First-principles data

formula	symmetry	system	theory	remark	result
CsCl-type AgSc	-	(001)-plane biaxial strain: +1%, cell clamped out of plane	GGA-PBEsol	-	min. optical phonon freq. at Γ (imag. as negative) 172.4 cm^-1
Ge5CdSe4Te2	Pmm2	-	GGA-PBEsol	-	optical reflectance for 589 nm light 56.25 %; RI at 589 nm 3.639; 589 nm extinction coefficient 3.428; RI at 193 nm 0.846; 193 nm extinction coefficient 2.228
ZnIn2S4	-	sheet	r²SCAN	doubtful	ionization energy 6.55 eV
strontium nitride hydride	Fd-3m	-	HSE	-	calculated minimum direct band gap 2.544 eV; direction-averaged hole mass m_h (harmonic mean) 4.225 m0